Calculated properties

formula & space group & functional & result \\
\hline
PdTeI & P42/mmc & r2SCAN+rVV10 & signed spin polarisation of the current (majority +, minority −) 0.00 %; square root of the Fermi-surface average of v_F² 7.87 10⁵ m/s; lowest Drude plasma frequency in any crystal direction 1.23 eV; ρλ product 25.8 10⁻¹⁶ Ω m²; ρλ figure of merit along the optimum axis 9.8 10⁻¹⁶ Ω m²; worst-axis ρλ product 142.2 10⁻¹⁶ Ω m² \\
cubic MgTc & Pm-3m & r2SCAN+rVV10 & signed spin polarisation of the current (majority +, minority −) 32 %; square root of the Fermi-surface average of v_F² 6.25 10⁵ m/s; lowest Drude plasma frequency in any crystal direction 6.34 eV; ρλ product 8.5 10⁻¹⁶ Ω m²; ρλ figure of merit along the optimum axis 8.5 10⁻¹⁶ Ω m²; worst-axis ρλ product 8.5 10⁻¹⁶ Ω m² \\
orthorhombic NiSi & Pnma & r2SCAN & signed spin polarisation of the current (majority +, minority −) 0.00 %; lowest Drude plasma frequency in any crystal direction 5.06 eV; largest principal value of the plasma frequency tensor 5.71 eV; ρλ product 12.9 10⁻¹⁶ Ω m²; ρλ figure of merit along the optimum axis 10.9 10⁻¹⁶ Ω m²; worst-axis ρλ product 15.2 10⁻¹⁶ Ω m² \\
rhombohedral As3Sn4 & R-3m & r2SCAN+rVV10 & signed spin polarisation of the current (majority +, minority −) 0.00 %; square root of the Fermi-surface average of v_F² 9.39 10⁵ m/s; lowest Drude plasma frequency in any crystal direction 3.86 eV; ρλ product 19.0 10⁻¹⁶ Ω m²; ρλ figure of merit along the optimum axis 16.1 10⁻¹⁶ Ω m²; worst-axis ρλ product 29.6 10⁻¹⁶ Ω m² \\
cubic TaW3 & Fm-3m & r2SCAN & signed spin polarisation of the current (majority +, minority −) 0.00 %; lowest Drude plasma frequency in any crystal direction 6.94 eV; largest principal value of the plasma frequency tensor 6.94 eV; ρλ product 9.8 10⁻¹⁶ Ω m²; ρλ figure of merit along the optimum axis 9.8 10⁻¹⁶ Ω m²; worst-axis ρλ product 9.8 10⁻¹⁶ Ω m² \\
triclinic As2Ir & P-1 & r2SCAN+D4 & signed spin polarisation of the current (majority +, minority −) 0.00 %; square root of the Fermi-surface average of v_F² 4.74 10⁵ m/s; lowest Drude plasma frequency in any crystal direction 1.93 eV; largest intraband plasma frequency 3.10 eV; ρλ product 40.5 10⁻¹⁶ Ω m²; ρλ figure of merit along the optimum axis 27.3 10⁻¹⁶ Ω m² \\
cubic CsRh4Sb12 & Im-3 & r2SCAN & signed spin polarisation of the current (majority +, minority −) 0.00 %; lowest Drude plasma frequency in any crystal direction 1.69 eV; largest principal value of the plasma frequency tensor 1.69 eV; ρλ product 46.0 10⁻¹⁶ Ω m²; ρλ figure of merit along the optimum axis 46.0 10⁻¹⁶ Ω m²; worst-axis ρλ product 46.0 10⁻¹⁶ Ω m² \\
tetragonal Ba3Na2 & I4/mmm & r2SCAN+rVV10 & signed spin polarisation of the current (majority +, minority −) 0.00 %; square root of the Fermi-surface average of v_F² 2.92 10⁵ m/s; lowest Drude plasma frequency in any crystal direction 0.39 eV; ρλ product 45.3 10⁻¹⁶ Ω m²; ρλ figure of merit along the optimum axis 30.9 10⁻¹⁶ Ω m²; worst-axis ρλ product 700.1 10⁻¹⁶ Ω m² \\